Simulation summary

| crystal | symmetry | case | method | remark | result |
|---|---|---|---|---|---|
| Cu3Sn | Pmmn, no. 59 | D0ₐ-type (b < c < a), uniaxial tensile stress along [100] | r2SCAN meta-GGA | - | σ_true at 1% tensile strain 1.13 GPa; σ_true at 2.5% tensile strain 2.43 GPa; σ_true at 5% tensile strain 4.24 GPa; σ_true at 7.5% tensile strain 5.19 GPa; σ_true at 8.8% tensile strain 5.70 GPa; σ_true at 10% tensile strain 5.92 GPa |
| tantalum trialuminide | I4/mmm, no. 139 | D0₂₂, uniaxial tension along [111], other stresses relaxed | r2SCAN meta-GGA | past the first instability in r2SCAN | σ_true at 30% tensile strain 22.2 GPa |
| copper | Fm-3m, no. 225 | ordered Au-for-Cu substitution (1 per 16 Cu sites), neutral Cu15Au cell of space group Im-3m, uniaxial tension along [110], other stress components relaxed | RPBE | - | σ_true at 1% tensile strain 1.06 GPa; σ_true at 2.5% tensile strain 2.39 GPa; σ_true at 5% tensile strain 3.64 GPa; σ_true at 6.2% tensile strain 3.92 GPa; σ_true at 7.5% tensile strain 4.00 GPa; σ_true at 8.8% tensile strain 3.94 GPa |
| Ru | P63/mmc | ordered alloy with Hf on 1 of 16 Ru sites, neutral Ru15Hf cell of symmetry P-6m2, in tension along [0001], other stresses relaxed | r2SCAN meta-GGA | run without spin, though a magnetic state lies lower at the highest stress | σ_true at 15% tensile strain 33.4 GPa |